DFT results

F-terminated amorphous HfO2 (6.7 F nm⁻²), reaction F* + HfCl4 → Cl* + HfFCl3, 1.19 nm² slab cell, gas phase at 10 Pa | transition-state theory on ωB97M-V//r2SCAN+rVV10 (remark: not checked against measurements; one patch of a glass that a learned potential made; the slab has a lower form) | Arrhenius activation energy for product desorption into the gas phase at 250 °C 1.79 eV | log10 of the desorption rate constant of the gaseous product in s⁻¹ at 250 °C 1.0